First-principles data

LAK gives Cd2GeSe4 (I-42m, No. 121) (remark: doubtful: it includes the strain energy of another functional's geometry) a total-energy difference E − E_Aem2 of -75.66 meV/atom.